- the reaction Rh(cyclo[CCHCHCHCH])* → Rh* + cyclo[CCHCHCHCH]* on Rh(111): harmonic transition-state theory on RPBE//rev-vdW-DF2 (remark: an adsorbate's ring lies on the surface, and has nearly left its metal) log10(k_f/s⁻¹) at 200 °C 3.6, log10(k_f/s⁻¹) at 300 °C 5.2, log10(k_f/s⁻¹) at 400 °C 6.3
- reaction HfF* + H* → Hf* + HF* on Si-terminated HfSi(210) (axes b < c < a): harmonic transition-state theory on r2SCAN+rVV10//rev-vdW-DF2 (remark: the same calculation in rev-vdW-DF2 missed its lab check on barriers; a lower minimum lies just before the saddle) common logarithm of the rate constant of the forward reaction in s⁻¹ per site, at 200 °C and unit coverages -17.0, common logarithm of the rate constant of the forward reaction in s⁻¹ per site, at 300 °C and unit coverages -11.8, common logarithm of the rate constant of the forward reaction in s⁻¹ per site, at 400 °C and unit coverages -8.1
- reaction Pt(CH3)2(CO)2* → Pt(CH3)(CO)2* + CH3* on Si-terminated PtSi(011) (axes b < a < c) precovered with 15.8 Si per nm², 1.58 nm² cell: harmonic transition-state theory on optB88-vdW//rev-vdW-DF2 (remark: the same calculation in rev-vdW-DF2 missed its lab check on clean surfaces' barriers; the surface itself rearranges; the barrier may be too high, as the path starts above the reactants' lowest state; the search may have missed a lower arrangement of the layer; may be too fast, as any rise to the separated fragments isn't counted) log10(k_f/s⁻¹) at 200 °C 4.7, log10(k_f/s⁻¹) at 300 °C 5.9, log10(k_f/s⁻¹) at 400 °C 6.8
- the reaction CH3C(CH)O* → CH3CCH* + O* on Ir(100): harmonic transition-state theory on rev-vdW-DF2 (remark: this method missed its lab check on barriers) log10(k_f/s⁻¹) at 200 °C 3.8, log10(k_f/s⁻¹) at 300 °C 5.5, log10(k_f/s⁻¹) at 400 °C 6.6, base-10 logarithm of the per-site reverse rate constant in s⁻¹ at 300 °C and unit coverages 1.6
- reaction SiH2I2* → SiHI2* + H* on Si-terminated MnP-type RhSi(011) (axes b < a < c) precovered with 4.4 CH2CHCH2 per nm², 1.58 nm² cell: harmonic transition-state theory on rev-vdW-DF2 (remark: this method missed its lab check on clean surfaces' barriers; the barrier may be too low, as DFT didn't follow the whole path) log10(k_f/s⁻¹) at 200 °C 1.4, log10(k_f/s⁻¹) at 300 °C 3.4, log10(k_f/s⁻¹) at 400 °C 4.8, log10(reaction probability per collision from the gas) at 300 °C, site blocking by the layer ignored -9.7
- Ru(101̄1) surface step Ru(C₆H₆)* + O* → Ru* + cyclo[CH(O)CHCHCHCHCH]*: harmonic transition-state theory on RPBE//rev-vdW-DF2 (remark: an adsorbate's ring lies on the surface, and has nearly left its metal; the saddle is only one stage's, and another may be higher; DFT didn't follow the whole path) common logarithm of the rate constant of the forward reaction in s⁻¹ per site, at 200 °C and unit coverages -9.3, common logarithm of the rate constant of the forward reaction in s⁻¹ per site, at 300 °C and unit coverages -5.3, common logarithm of the rate constant of the forward reaction in s⁻¹ per site, at 400 °C and unit coverages -2.5
- reaction Hf(CH3O)(MeCp)2(CH3)* → Hf(CH3O)(MeCp)(CH3)* + (MeCp)* on Hf/N-terminated HfN(100): harmonic transition-state theory on optB88-vdW//rev-vdW-DF2 (remark: the same calculation in rev-vdW-DF2 missed its lab check on barriers; only an estimate, as no saddle converged) log10(k_f/s⁻¹) at 200 °C 9.9, log10(k_f/s⁻¹) at 300 °C 10.5, log10(k_f/s⁻¹) at 400 °C 10.9, base-10 logarithm of the per-site reverse rate constant in s⁻¹ at 300 °C and unit coverages 1.0, log10 of the probability of reaction per surface impingement from the gas at 300 °C 0.0
- AlF₂* → AlF* + F* on Al/Ru-terminated RuAl(110): harmonic transition-state theory on RPBE//rev-vdW-DF2 log10(k_f/s⁻¹) at 200 °C 8.0, log10(k_f/s⁻¹) at 300 °C 8.9, log10(k_f/s⁻¹) at 400 °C 9.5, base-10 logarithm of the per-site reverse rate constant in s⁻¹ at 300 °C and unit coverages 12.7
- the reaction CH2CNH* → CH2CN* + H* on Al/Cu-terminated η2-CuAl(001) (axes b < c < a): harmonic transition-state theory on RPBE//rev-vdW-DF2 log10(k_f/s⁻¹) at 200 °C -1.9, log10(k_f/s⁻¹) at 300 °C 0.7, log10(k_f/s⁻¹) at 400 °C 2.6, base-10 logarithm of the per-site reverse rate constant in s⁻¹ at 300 °C and unit coverages 0.8, log10 of the probability of reaction per surface impingement from the gas at 300 °C -0.9
- the reaction AlH3* → AlH2* + H* on Al-terminated D023-ZrAl3(110): harmonic transition-state theory on RPBE//rev-vdW-DF2 log10(k_f/s⁻¹) at 200 °C 10.1, log10(k_f/s⁻¹) at 300 °C 10.7, log10(k_f/s⁻¹) at 400 °C 11.1, base-10 logarithm of the per-site reverse rate constant in s⁻¹ at 300 °C and unit coverages 11.5, log10 of the probability of reaction per surface impingement from the gas at 300 °C 0.0
- CH₃OH* → CH₃O* + H* on Mo(110) precovered with 8.9 Cl/nm², 1.12 nm² cell: harmonic transition-state theory on rev-vdW-DF2 (remark: this method missed its lab check on clean surfaces' barriers) log10(k_f/s⁻¹) at 200 °C 3.8, log10(k_f/s⁻¹) at 300 °C 4.9, log10(k_f/s⁻¹) at 400 °C 5.6, log10(reaction probability per collision from the gas) at 300 °C, site blocking by the layer ignored -8.1
- TaCl* dissociation to Ta* + Cl* on Al-terminated Al₃Ta(110) at a preadsorbed C density of 8.6 nm⁻², 1.4 nm² cell: harmonic transition-state theory on rev-vdW-DF2 (remark: this method missed its lab check on clean surfaces' barriers; the surface itself rearranges; the layer has a lower arrangement that the search missed; the saddle has no imaginary mode on a rigid slab; may include a further rebuilding of the surface) log10(k_f/s⁻¹) at 200 °C 2.2, log10(k_f/s⁻¹) at 300 °C 4.0, log10(k_f/s⁻¹) at 400 °C 5.2